With PBE0-D3(BJ) on r2SCAN+rVV10 geometries, we obtain for the reaction Si-C + NH3 → Si-NH2 + H-C of one molecule with one Si-C bond in a-SiCN:H with 39 at.% H (modeled as Si36N22C28H54) (attack at the Si of one SiN1C3 unit, 1.85 Å bond taken as typical, leaving C attached to 1 H and 3 Si at 104°, 111° and 116° to this bond) (remark: the glass is a bond-switching model) a calculated gap of the cell at Γ (before the molecule comes) of 5.49 eV, a calculated gap of the cell at Γ (with the molecule beside it, before it reacts) of 5.43 eV, a calculated gap of the cell at Γ (at the transition state) of 4.51 eV and a calculated gap of the cell at Γ (in the product) of 5.33 eV.
Calculations on gaseous WO2(OH)2 (name: dihydroxodioxotungsten) with PBE0-D3(BJ)//ωB97X-D3(BJ) (remark: not checked against measurements) yield a vertical ionization energy of 11.07 eV, an adiabatic ionization energy of 10.55 eV, an adiabatic electron affinity of 0.99 eV and an anion vertical detachment energy of 2.44 eV.
Calculations on an O atom (neighbours In at 2.03 Å (which has 4 O), In at 2.12 Å (5 O), In at 2.25 Å (5 O), In at 2.30 Å (6 O); 1.85 Å from the defect) at an O vacancy (charge +2; the missing O was bonded to 2 In and 1 Zn; nearest metals In at 2.3 Å, In at 2.4 Å, Zn at 2.8 Å, In at 2.8 Å and In at 3.1 Å) in amorphous In-Ga-Zn oxide (In:Ga:Zn = 2:1:2) (1 eV broadening, energy scale calibrated to ZnO's measured peak) with r2SCAN with a full core hole (remark: not checked against measurements; a learned potential made the glass) yield a peak cross-section of the O K-edge absorption (1st of 3 peaks) of 1.33 Mb, a peak cross-section of the O K-edge absorption (2nd of 3 peaks) of 0.55 Mb and a peak cross-section of the O K-edge absorption (3rd of 3 peaks) of 0.58 Mb.
With r2SCAN+rVV10, we obtain for polar o-Hf0.5Zr0.5O2 with 3.12% of the cations replaced by Mn and 1.56% of the O sites left vacant as compensation (fully relaxed, one Zr16Hf15MnO63 SQS, uniform switching through the tetragonal P4_2/nmc structure) a mean travel of the anions relative to the cations of 0.541 Å and an effective charge of an anion over its travel of -1.96 e.
Calculations on copper in an interstitial position in alpha-germanium(II) selenide (at the chemical-potential limit giving the lowest formation energy, Δμ(Cu) = -0.21 eV (elemental reference)) with r2SCAN+rVV10 with HSE06 band edges (remark: a lower state may be missing; the defect may not keep this charge in a larger cell; not checked against measurements) yield a formation energy with Fermi level at valence band top (charge +3) of 0.93 eV and a formation energy with Fermi level at valence band top (charge +2) of 0.60 eV.
With r2SCAN-D4//ωB97X-D3(BJ), we obtain for gaseous FeBr(CO)2 (name: bromodicarbonyliron) (remark: a ground state's spin is unsure) an electronic energy of the doublet relative to the quartet of -0.03 eV.
Calculations on isopropoxodimethylaluminium adsorbed on a full inhibitor layer of acetic acid (bound by AcOH + OH* → C2H3O2* + H2O; 3.4 per nm²), less one molecule per cell, on OH-terminated amorphous SiO2 (4.1 OH nm⁻²) (A = 1.45 nm² per cell) with HSE06-D3(BJ)//r2SCAN+rVV10 (remark: not checked against measurements; one patch of a glass that a learned potential made; the slab has a lower form) yield a molecular adsorption energy (negative if bound) of -1.38 eV.
With rev-vdW-DF2 on r2SCAN+rVV10 geometries, we obtain for the reaction Ge-S + HF → Ge-F + H-S of one molecule with one Ge-S bond in amorphous-phase GeS2 (one scissile bond of 2.25 Å selected for a low-lying transition state, with 4 S around the target Ge and 2 Ge around the leaving S, whose other bond is at 104° to it) (remark: not checked against measurements; a learned potential made the glass; other bonds change too; includes a lasting rearrangement of the glass) an energy of the molecule beside the bond before it reacts (relative to the free gas and the empty glass) of -0.16 eV.